DFT results

Crystal & System & Theory & Remark & Result \\
\hline
interstitial O near the a-Al2O3/a-SiO2 interface & 2.6 Å into the amorphous Al2O3 from interface 1, bonded to 1 Al + 1 Si at charge +1, bonded to 1 Al + 1 Si at charge -2 & TASK & one site in one model; a metastable level in HSE06; the glass itself may hold the carrier; the defect moves or rebonds away from this site; the same calculation in HSE06 missed its lab check & thermodynamic transition level ε(+1/0) relative to the valence band maximum of amorphous Al2O3 0.29 eV \\
dissociation of adsorbed N2H4 into adsorbed NH2NH and H on CH2CHCH2-precovered Ir(111) (2.9 CH2CHCH2 per nm²) & 1.03 nm² cell & harmonic transition-state theory on optB88-vdW//rev-vdW-DF2 & the same calculation in rev-vdW-DF2 missed its lab check on clean surfaces' barriers; the layer rearranges into a higher form than its reference, and a lower one may exist & 300 °C reverse rate constant per site at unit coverages, log10(k/s⁻¹) 4.9 \\